Computed values

According to RPBE//rev-vdW-DF2, the surface reaction BNB_ads → BN_ads + B_ads on single-crystal Mo(110) (remark: not checked against measurements) has a reaction energy with each species adsorbed separately of 0.09 eV.
At the optB88-vdW//rev-vdW-DF2 level, the conversion of adsorbed CH₂CH and adsorbed oxygen into adsorbed CH₂C and adsorbed OH on Ru(0001) (remark: not checked against measurements) shows a reaction energy with each species adsorbed separately of 0.20 eV.